Computed values

Formula; Case; Functional; Remark; Electron affinity [eV]
GaS; neutral S antisite on the Ga site in a sheet, 36-atom simulation cell; vdW-DF2; doubtful; 6.04